DFT results

crystal & space group & case & method & remark & result & lab value \\
\hline
orthorhombic Tl$_{2}$PdF$_{3}$Br & Amm2 & under +2.25% shear between [001] and [100] & vdW-DF-cx & doubtful & hole mass (harmonic mean over directions) 2.233 m_e & - \\
rhombohedral Mg$_{2}$GaAl$_{3}$O$_{8}$ & R3m & biaxially strained by +2.4% in the (10$\bar{1}$0) plane & PBEsol & - & hole mass (harmonic mean over directions) 1.446 m_e; energy relative to the unstrained cell 11.77 meV/atom; mean in-plane stress, positive in tension 8.177 GPa & - \\
CsPo & Pbam & +3% biaxial strain in the (001) plane & PBEsol & - & hole mass (harmonic mean over directions) 0.475 m_e; energy relative to the unstrained cell 4.027 meV/atom; mean in-plane stress, positive in tension 0.490 GPa & - \\
NaInHfF6 & P312 & +3% biaxial strain in the (10-10) plane & BLYP & - & hole mass (harmonic mean over directions) 1.652 m_e; energy relative to the unstrained cell 3.020 meV/atom; mean in-plane stress, positive in tension 0.762 GPa & - \\
monoclinic C$_{28}$H$_{14}$O$_{6}$ & P2$_{1}$/c & at 4 GPa & MVS & - & hole mass (harmonic mean over directions) 1.865 m_e & - \\
triclinic C$_{14}$H$_{6}$Br$_{2}$O$_{2}$ & P$\bar{1}$ & at 6 GPa & LDA & doubtful & hole mass (harmonic mean over directions) 3.147 m_e & - \\
RbIBr2 & R-3m & +2.4% uniaxial strain along [0001], other dimensions held & GLLB-SC & doubtful & hole mass (harmonic mean over directions) 2.693 m_e & - \\
orthorhombic Ge$_{2}$HfSiO$_{8}$ & Pmmm & - & r²SCAN & - & hole mass (harmonic mean over directions) 1.742 m_e; shear modulus (Hill average) 140.3 GPa; Young's modulus (Hill average) 356.0 GPa; Poisson's ratio (Hill average) 0.268; longitudinal speed of sound in a polycrystal 8.082 km/s; transverse speed of sound in a polycrystal 4.548 km/s & - \\
Si2S3Se & P-1 & P-1 order with 50% unlike pairs & r²SCAN+D4 & - & hole mass (harmonic mean over directions) 1.685 m_e & - \\
cubic KMnCl$_{3}$ & - & -3% (111) biaxial strain, out-of-plane dimension fixed & HSE06 & doubtful & hole mass (harmonic mean over directions) 0.983 m_e & - \\
monoclinic Al$_{3}$GaO$_{4}$ & C2 & +2% (001) biaxial strain, out-of-plane dimension fixed & PBEsol & - & hole mass (harmonic mean over directions) 1.122 m_e; median energy of the optical transitions 6.211 eV; energy relative to the unstrained cell 8.815 meV/atom; mean in-plane stress, positive in tension 5.553 GPa & - \\
monoclinic B$_{4}$NP$_{2}$As & Pm & - & r²SCAN & - & hole mass (harmonic mean over directions) 0.307 m_e & - \\
orthorhombic PbSnS$_{2}$ & Amm2 & - & v2-sregTM & - & hole mass (harmonic mean over directions) 0.226 m_e & - \\
monoclinic Sc$_{2}$AlBN$_{4}$ & Pm & - & r²SCAN & - & hole mass (harmonic mean over directions) 0.660 m_e & - \\
8H-ZnS & P6$_{3}$mc & +2.4% (11$\bar{2}$0) biaxial strain, out-of-plane dimension fixed & LDA & - & hole mass (harmonic mean over directions) 0.391 m_e & unstrained ZnS (phase not stated): hole mass = 0.59 m_e \\
monoclinic Sn$_{2}$H$_{2}$Cl$_{4}$ & P2$_{1}$/c & - & r²SCAN+rVV10 & - & hole mass (harmonic mean over directions) 2.209 m_e & - \\
triclinic Ca$_{4}$TiN$_{4}$ & P$\bar{1}$ & - & PBEsol & - & hole mass (harmonic mean over directions) 1.515 m_e & - \\
beta-TeO$_{2}$ & Pbca & - & vdW-DF2 & - & hole mass (harmonic mean over directions) 1.071 m_e & - \\
tetragonal SnO & I4/m & biaxially strained by -2.4% in the (100) plane & r²SCAN+rVV10 & - & hole mass (harmonic mean over directions) 0.801 m_e; energy relative to the unstrained cell 4.426 meV/atom; mean in-plane stress, positive in tension -1.302 GPa & - \\
rhombohedral Li$_{7}$BiO$_{6}$ & R3 & fixed Li$_{7}$NbO$_{6}$ cell & rVV10 & doubtful & hole mass (harmonic mean over directions) 3.258 m_e & - \\
PbGeTeO6 & P-6c2 & - & PBEsol & - & hole mass (harmonic mean over directions) 0.726 m_e; shear modulus (Hill average) 44.96 GPa; Young's modulus (Hill average) 118.9 GPa; elastic constant C11 231.2 GPa; elastic constant C12 120.1 GPa & - \\
orthorhombic NaGaSe$_{2}$ & Ibam & - & mTASK & - & hole mass (harmonic mean over directions) 0.672 m_e & - \\
trigonal TiP$_{2}$O$_{6}$F$_{2}$ & P$\bar{3}$ & - & r²SCAN+D3(BJ) & doubtful & hole mass (harmonic mean over directions) 4.158 m_e & - \\
orthorhombic HgMg$_{2}$SeTe$_{2}$ & C222 & - & BLYP & - & hole mass (harmonic mean over directions) 0.433 m_e & - \\